DFT results

Q: What does PBEsol on HSE06 geometries give for a pair made of chlorine substituting for carbon and arsenic substituting for silicon in 4H-SiC (4H polytype, charge -1, spin 1/2, on the hexagonal site of C and the hexagonal site of Si, about C1 symmetry, nucleus: Si with 4 C at 1.88 to 1.89 Å, 2.67 Å from the atom with the most spin) (remark: the isotropic part lacks core polarization)?
A: The isotropic ²⁹Si hyperfine coupling a is -27.2 MHz and the axial ²⁹Si hyperfine coupling b (A∥ = a + 2b) is -1.42 MHz.

Task: estimate the r²SCAN on HSE06 geometries result for a pair made of interstitial manganese and gallium on a lattice site in Si (charge +1, spin 5/2, about C3v symmetry, nucleus: Si with 3 Si at 2.35 to 2.40 Å, 1 Ga at 2.49 Å and 1 Mn at 2.71 Å, 2.71 Å from the atom with the most spin, mean of 3 alike) (remark: the isotropic part lacks core polarization).
Answer: isotropic ²⁹Si hyperfine coupling a -6.30 MHz and axial ²⁹Si hyperfine coupling b (A∥ = a + 2b) -1.92 MHz